Computed values

Crystal & Symmetry & Method & me* [m₀] \\
\hline
Zn4CdMgS6 & Cm, No. 8 & PBEsol & 0.18 \\